DFT results

HCOOH* dissociation to HCOO* + H* on CH₂CHCH₂/Ir(111) with 2.9 CH₂CHCH₂ species/nm², 1.03 nm² cell by harmonic transition-state theory on r²SCAN+rVV10//rev-vdW-DF2 (remark: the same calculation in rev-vdW-DF2 missed its lab check on clean surfaces' barriers) => log10(k1/s⁻¹), forward step, T = 200 °C 12.5, log10(k1/s⁻¹), forward step, T = 300 °C 12.6, log10(k1/s⁻¹), forward step, T = 400 °C 12.6, log10 of the backward rate constant in site⁻¹ s⁻¹ at 300 °C and unit coverages 4.8
Al(CH₃)₃* → Al(CH₃)₂* + CH₃* on (CH₃)₃CN-precovered Mo(321) (3.0 (CH₃)₃CN/nm²), 1.67 nm² cell by harmonic transition-state theory on optB88-vdW//rev-vdW-DF2 (remark: the same calculation in rev-vdW-DF2 missed its lab check on clean surfaces' barriers; it may split as it lands; the layer has a lower arrangement that the search missed; the layer rearranges into a higher form than its reference, and a lower one may exist; the search may have missed a lower arrangement of the layer; may be too fast, as any rise to the separated fragments isn't counted) => log10(k1/s⁻¹), forward step, T = 200 °C 9.4, log10(k1/s⁻¹), forward step, T = 300 °C 10.0, log10(k1/s⁻¹), forward step, T = 400 °C 10.4
reaction Cu(CF2C(O)CHC(CF3)O)(hfac)* → Cu(hfac)* + CF2C(O)CHC(CF3)O* on Al/Cu-terminated η2-CuAl(001) (axes b < c < a), hfac: hexafluoroacetylacetonate by harmonic transition-state theory on r²SCAN+rVV10//rev-vdW-DF2 (remark: the same calculation in rev-vdW-DF2 missed its lab check on barriers; the barrier may be too low, as DFT didn't follow the whole path) => log10(k1/s⁻¹), forward step, T = 200 °C 10.5, log10(k1/s⁻¹), forward step, T = 300 °C 10.9, log10(k1/s⁻¹), forward step, T = 400 °C 11.2, log10 of the backward rate constant in site⁻¹ s⁻¹ at 300 °C and unit coverages 3.7
the reaction Ru(C2H5)Cp(CO)2* → RuCp(CO)2* + C2H5* on Ru(0001) precovered with 5.0 O per nm², 1.59 nm² cell by harmonic transition-state theory on optB88-vdW//rev-vdW-DF2 (remark: the same calculation in rev-vdW-DF2 missed its lab check on clean surfaces' barriers; the barrier may be too high, as the path starts above the reactants' lowest state; may be too fast, as any rise to the separated fragments isn't counted) => log10(k1/s⁻¹), forward step, T = 200 °C 4.5, log10(k1/s⁻¹), forward step, T = 300 °C 5.9, log10(k1/s⁻¹), forward step, T = 400 °C 7.0
reaction of adsorbed Hf(NH₃)Br₃ to give adsorbed Hf(HBr)(NH₂)Br₂ on a slab of HfN(100) terminated by Hf/N by harmonic transition-state theory on rev-vdW-DF2 (remark: this method missed its lab check on barriers) => log10(k1/s⁻¹), forward step, T = 200 °C -3.3, log10(k1/s⁻¹), forward step, T = 300 °C -0.5, log10(k1/s⁻¹), forward step, T = 400 °C 1.5
breakdown of AlH(CH₃)₂ already adsorbed on Al/Ru-terminated RuAl(110) into AlH(CH₃)* and CH₃* by harmonic transition-state theory on rev-vdW-DF2 (remark: this method missed its lab check on barriers; it probably has a faster way to split; the saddle is mainly another motion than the bond's breaking) => log10(k1/s⁻¹), forward step, T = 200 °C 12.1, log10(k1/s⁻¹), forward step, T = 300 °C 12.2, log10(k1/s⁻¹), forward step, T = 400 °C 12.3, log10 of the backward rate constant in site⁻¹ s⁻¹ at 300 °C and unit coverages 8.3, log10 of the reaction probability per gas-surface collision at 300 °C 0.0
MoSi₂(110) surface step PH₃(a) → PH₂(a) + H(a) (tetragonal phase, Mo/Si-terminated) by harmonic transition-state theory on RPBE//rev-vdW-DF2 => log10(k1/s⁻¹), forward step, T = 200 °C 3.9, log10(k1/s⁻¹), forward step, T = 300 °C 5.3, log10(k1/s⁻¹), forward step, T = 400 °C 6.3, log10 of the backward rate constant in site⁻¹ s⁻¹ at 300 °C and unit coverages 7.4, log10 of the reaction probability per gas-surface collision at 300 °C -2.1
surface reaction CH₂N(CH₂)CH₂_ads → CH₂N(CH)CH₂_ads + H_ads on single-crystal Pt(111) by harmonic transition-state theory on r²SCAN+rVV10//rev-vdW-DF2 (remark: the same calculation in rev-vdW-DF2 missed its lab check on barriers) => log10(k1/s⁻¹), forward step, T = 200 °C -2.0, log10(k1/s⁻¹), forward step, T = 300 °C 0.7, log10(k1/s⁻¹), forward step, T = 400 °C 2.5, log10 of the backward rate constant in site⁻¹ s⁻¹ at 300 °C and unit coverages 6.0